1. SiCl2 adsorbed on CsCl-type RuSi(110) with Ru/Si termination: detailed balance with unit sticking on RPBE//rev-vdW-DF2 (remark: the same calculation in rev-vdW-DF2 missed its lab check on binding energies) log10 k_des (s⁻¹) at 200 °C -1.5, log10 k_des (s⁻¹) at 300 °C 1.6, log10 k_des (s⁻¹) at 400 °C 3.8
2. CH3CHO adsorbed on Mo(110): detailed balance with unit sticking on optB88-vdW//rev-vdW-DF2 (remark: the same calculation in rev-vdW-DF2 missed its lab check on binding energies) log10 k_des (s⁻¹) at 200 °C -4.2, log10 k_des (s⁻¹) at 300 °C -0.4, log10 k_des (s⁻¹) at 400 °C 2.3
3. surface-bound MoCl5 on silicon-terminated tetragonal MoSi2(112): detailed balance with unit sticking on rev-vdW-DF2 (remark: this method missed its lab check on binding energies; some starts fell apart, so it may be short-lived) log10 k_des (s⁻¹) at 200 °C -18.0, log10 k_des (s⁻¹) at 300 °C -11.7, log10 k_des (s⁻¹) at 400 °C -7.3
4. atomic I adsorbed on Al-terminated Al3Ti(110): detailed balance with unit sticking on r²SCAN+rVV10//rev-vdW-DF2 (remark: the same calculation in rev-vdW-DF2 missed its lab check on binding energies) log10 k_des (s⁻¹) at 200 °C -15.0, log10 k_des (s⁻¹) at 300 °C -9.9, log10 k_des (s⁻¹) at 400 °C -6.4
5. CH3I adsorbed on Co(0001): detailed balance with unit sticking on rev-vdW-DF2 (remark: this method missed its lab check on binding energies) log10 k_des (s⁻¹) at 200 °C 5.4, log10 k_des (s⁻¹) at 300 °C 7.0, log10 k_des (s⁻¹) at 400 °C 8.1
6. AlH2(N(CH3)2) surface species on Al/Sc-terminated Al3Sc(111): detailed balance with unit sticking on rev-vdW-DF2 (remark: this method missed its lab check on binding energies) log10 k_des (s⁻¹) at 200 °C -3.0, log10 k_des (s⁻¹) at 300 °C 0.6, log10 k_des (s⁻¹) at 400 °C 3.2
7. CH3CCH on Ru(10-15): detailed balance with unit sticking on rev-vdW-DF2 (remark: this method missed its lab check on binding energies) log10 k_des (s⁻¹) at 200 °C -17.4, log10 k_des (s⁻¹) at 300 °C -11.4, log10 k_des (s⁻¹) at 400 °C -7.2
8. adsorbed SiHF3 on Si-terminated NbSi2(10-12): detailed balance with unit sticking on r²SCAN+rVV10//rev-vdW-DF2 (remark: the same calculation in rev-vdW-DF2 missed its lab check on binding energies; some starts fell apart, so it may be short-lived) log10 k_des (s⁻¹) at 200 °C 12.9, log10 k_des (s⁻¹) at 300 °C 13.1, log10 k_des (s⁻¹) at 400 °C 13.3
9. adsorbed cyclo-CH2CH2CH2CH2CH2CH2CHCH on the (111) surface of copper: detailed balance with unit sticking on optB88-vdW//rev-vdW-DF2 (remark: the same calculation in rev-vdW-DF2 missed its lab check on binding energies) log10 k_des (s⁻¹) at 200 °C 8.2, log10 k_des (s⁻¹) at 300 °C 9.7, log10 k_des (s⁻¹) at 400 °C 10.7
10. CpH adsorbed on Si-terminated NiSi2(111): detailed balance with unit sticking on optB88-vdW//rev-vdW-DF2 (remark: the same calculation in rev-vdW-DF2 missed its lab check on binding energies) log10 k_des (s⁻¹) at 200 °C 3.3, log10 k_des (s⁻¹) at 300 °C 5.9, log10 k_des (s⁻¹) at 400 °C 7.7
11. AlCpI2 adsorbed on Al-terminated Al3Ta(110): detailed balance with unit sticking on rev-vdW-DF2 (remark: this method missed its lab check on binding energies) log10 k_des (s⁻¹) at 200 °C -9.1, log10 k_des (s⁻¹) at 300 °C -4.4, log10 k_des (s⁻¹) at 400 °C -1.1
12. NiI2 adsorbed on Al/Ni-terminated NiAl(110): detailed balance with unit sticking on rev-vdW-DF2 (remark: this method missed its lab check on binding energies) log10 k_des (s⁻¹) at 200 °C -20.0, log10 k_des (s⁻¹) at 300 °C -13.5, log10 k_des (s⁻¹) at 400 °C -8.9
13. CH3Cl on W(110): detailed balance with unit sticking on rev-vdW-DF2 (remark: this method missed its lab check on binding energies) log10 k_des (s⁻¹) at 200 °C 8.7, log10 k_des (s⁻¹) at 300 °C 9.7, log10 k_des (s⁻¹) at 400 °C 10.4
14. CH3* on Si-terminated TiSi(210) (cell axes b < c < a): detailed balance with unit sticking on r²SCAN+rVV10//rev-vdW-DF2 (remark: the same calculation in rev-vdW-DF2 missed its lab check on binding energies) log10 k_des (s⁻¹) at 200 °C -2.5, log10 k_des (s⁻¹) at 300 °C 0.9, log10 k_des (s⁻¹) at 400 °C 3.2
15. surface-bound SiCl2 on silicon-terminated tetragonal WSi2(112): detailed balance with unit sticking on rev-vdW-DF2 (remark: this method missed its lab check on binding energies) log10 k_des (s⁻¹) at 200 °C -5.4, log10 k_des (s⁻¹) at 300 °C -1.5, log10 k_des (s⁻¹) at 400 °C 1.2
16. CO2 on Co/Si-terminated CoSi2(110): detailed balance with unit sticking on optB88-vdW//rev-vdW-DF2 (remark: the same calculation in rev-vdW-DF2 missed its lab check on binding energies) log10 k_des (s⁻¹) at 200 °C 10.2, log10 k_des (s⁻¹) at 300 °C 11.3, log10 k_des (s⁻¹) at 400 °C 12.1